r2SCAN-D4//PBE0-D3(BJ) predicts that the gas-phase reaction cyclo[C(CH3)CH2CH2CH2CH] → cyclo[C(CH3)CHCH2CHCH] + H2 (remark: the same calculation in ωB97M-V missed its lab check on main-group barriers) has an activation enthalpy at 298 K (one step) of 220.2 kJ/mol.